Measurements on unstrained BeO (bromellite, P63mc) find a highest zone-centre phonon of 1097 cm⁻¹ (Raman).
Task: estimate the DFT (PBEsol) result for wurtzite BeO (P63mc) (+1.12% shear strain between [0001] and [11-20]) (remark: without LO-TO splitting).
Answer: ω_max(Γ) 872 1/cm